Calculated properties

1. cubic Hf4CN3 (space group Pm-3m, cubic): r²SCAN energy of formation -1.73 eV/atom
2. Fe9O10 (space group P-1): r²SCAN+U volume 10.4 Å³/atom
3. tetragonal Zn3BeTe4 (space group I-42m, tetragonal): HSE06 calculated band gap 2.79 eV
4. rhombohedral Co2RhIr (space group R3m, rhombohedral): r²SCAN density 13.59 g/cm³, energy above competing phases 56 meV/atom, cohesive energy 5.44 eV/atom, states at Fermi level 0.97 per eV per atom
5. rhombohedral GaSiAsSe (space group R3m, rhombohedral): r²SCAN volume 24.8 Å³/atom
6. Mg4CdTe5 (space group P3m1): r²SCAN+rVV10 energy of formation -0.93 eV/atom
7. triclinic Ca11LaYPd11F72 (space group P1, triclinic): r²SCAN energy of formation -2.67 eV/atom
8. hexagonal Hf5Sn4(10-10) slab (space group P63/mcm, hexagonal): r²SCAN work function 4.44 eV
9. ZnPdF6 (space group R-3): r²SCAN0 energy of formation -1.96 eV/atom
10. Be18Zr19Te18 (space group Pmm2): r²SCAN+rVV10 energy of formation -0.72 eV/atom
11. CaDyRu2Si2 (space group P4/nmm): r²SCAN, with faces that a learned potential relaxed and DFT didn't formation energy of a 5 nm particle, from slabs that a learned potential relaxed and DFT didn't -0.585 eV per atom
12. orthorhombic ScAlTe3 (space group Cmc21, orthorhombic), neutral tellurium vacancy: HSE06+D3 change of the net moment by a vacancy 0.00 μB
13. monoclinic Ba3SnMo4O16 (space group C2, monoclinic): r²SCAN net moment 0.00 μB/atom
14. La4Zn3W3O18 (space group C2): HSE06 calculated band gap 4.30 eV
15. La6Cu16InAl6 (space group Fm-3m): r²SCAN net moment 0.00 μB/atom
16. YCdPSe (space group P3m1): r²SCAN+rVV10 volume 25.1 Å³/atom
17. Re6C2N (space group Cmcm), (001) surface: r²SCAN work function 5.90 eV
18. trigonal Hf8N (space group P-3m1, trigonal): r²SCAN bulk modulus 126 GPa
19. tetragonal Ti3Bi(213) slab (space group I4/mmm, tetragonal): GGA-PBEsol (remark: perhaps lowered by a distortion) surface energy 1.39 J/m2
20. cubic YScRu2 (space group Fm-3m, cubic): r²SCAN bulk modulus 134 GPa
21. cubic Y4Hg3F18 (space group I-43m, cubic): r²SCAN net moment 0.00 μB/atom
22. hexagonal Ru4B3(0001) slab (space group P63mc, hexagonal), slab: large: r²SCAN adsorption energy of N by r2SCAN -1.72 eV, adsorption energy of O by r2SCAN -1.42 eV, adsorption energy of N less that of O by r2SCAN -0.30 eV
23. Fe4Ni5Al10 (space group I4/m): GGA-PBEsol bulk modulus 171 GPa
24. orthorhombic TbIrSi (space group Pnma, orthorhombic): GGA-PBEsol (remark: 4f moments left out) net moment 0.00 μB/atom